Computed values

LDA gives BiAg3Ca3P2 in P-6, hexagonal (remark: without LO-TO splitting) a maximum zone-center phonon frequency (no LO-TO splitting) of 252 cm-1.

PET-OMat-S (machine-learned potential) gives NiRuF6 in P312 (remark: without LO-TO splitting) a maximum zone-center phonon frequency (no LO-TO splitting) of 582 cm-1.

PET-OMat-S (machine-learned potential) gives In2Ga2As3Sb in P3m1, trigonal (remark: without LO-TO splitting) a maximum zone-center phonon frequency (no LO-TO splitting) of 234 cm-1.

PET-OMAD-S+D3(BJ) (machine-learned potential) gives Zr2N2BrI in Pmm2, orthorhombic (remark: without LO-TO splitting) a maximum zone-center phonon frequency (no LO-TO splitting) of 646 cm-1.

PET-MAD-S 1.6 (machine-learned potential) gives Ga3PtY4 in Imm2, orthorhombic (remark: without LO-TO splitting) a maximum zone-center phonon frequency (no LO-TO splitting) of 208 cm-1.

PBEsol gives Ga2CdO4 in P-42m, tetragonal (remark: without LO-TO splitting) a maximum zone-center phonon frequency (no LO-TO splitting) of 658 cm-1.

PBEsol predicts that InAu2SnBi in C2/m (remark: without LO-TO splitting) has a maximum zone-center phonon frequency (no LO-TO splitting) of 163 cm-1.

PET-OMat-S (machine-learned potential) predicts that RuMo3V4 in P4/mmm, tetragonal (remark: without LO-TO splitting) has a maximum zone-center phonon frequency (no LO-TO splitting) of 313 cm-1.

PBEsol predicts that SnAgZr in P-62m, hexagonal (remark: without LO-TO splitting) has a maximum zone-center phonon frequency (no LO-TO splitting) of 181 cm-1.

PBEsol predicts that LuKTe4 in P4/nbm, tetragonal (remark: without LO-TO splitting) has a maximum zone-center phonon frequency (no LO-TO splitting) of 163 cm-1.

rVV10 predicts that C12H10Cl2ZnN2O4 in P-1, triclinic (remark: without LO-TO splitting) has a maximum zone-center phonon frequency (no LO-TO splitting) of 3130 cm-1.

PBEsol predicts that Al7Ni3Pt2Co2 in P4/mmm, tetragonal (remark: without LO-TO splitting) has a maximum zone-center phonon frequency (no LO-TO splitting) of 386 cm-1.

PET-OMat-S (machine-learned potential) gives Pt4Ge in P-1 (remark: without LO-TO splitting) a maximum zone-center phonon frequency (no LO-TO splitting) of 221 cm-1.

MACE-MPA-0 (machine-learned potential) gives In4GeO3 in I4/mmm, tetragonal (remark: without LO-TO splitting) a maximum zone-center phonon frequency (no LO-TO splitting) of 296 cm-1.

MACE-MPA-0 (machine-learned potential) predicts that Zn2IrGe in P63/mmc, hexagonal (remark: without LO-TO splitting) has a maximum zone-center phonon frequency (no LO-TO splitting) of 229 cm-1.

PET-OMat-S (machine-learned potential) gives GaCoZr4 in P4/mcc, tetragonal (remark: without LO-TO splitting) a maximum zone-center phonon frequency (no LO-TO splitting) of 212 cm-1.

SevenNet-0 (machine-learned potential) gives Bi2ZnSr3O9 in P-3m1, trigonal (remark: without LO-TO splitting) a maximum zone-center phonon frequency (no LO-TO splitting) of 667 cm-1.

rVV10 gives C10H2I2O2S2 in C2/c, monoclinic (remark: without LO-TO splitting) a maximum zone-center phonon frequency (no LO-TO splitting) of 3125 cm-1.

BLYP gives TlSe-type TlS (remark: without LO-TO splitting) a maximum zone-center phonon frequency (no LO-TO splitting) of 263 cm-1.

EAM (force field) gives Al6CuAg3 in P3m1, trigonal (remark: without LO-TO splitting) a maximum zone-center phonon frequency (no LO-TO splitting) of 283 cm-1.

PBEsol gives Ag2KAsO4 in I222, orthorhombic (remark: without LO-TO splitting) a maximum zone-center phonon frequency (no LO-TO splitting) of 736 cm-1.

PET-OMat-S (machine-learned potential) predicts that Ru4Hf3Ge4 in Immm, orthorhombic (remark: without LO-TO splitting) has a maximum zone-center phonon frequency (no LO-TO splitting) of 300 cm-1.

PET-OMat-S (machine-learned potential) gives WMo3CrC5 in Amm2 (remark: without LO-TO splitting) a maximum zone-center phonon frequency (no LO-TO splitting) of 662 cm-1.

PET-OMat-S (machine-learned potential) predicts that Ca4Ir2RhPtN4 in Fmmm (remark: without LO-TO splitting) has a maximum zone-center phonon frequency (no LO-TO splitting) of 918 cm-1.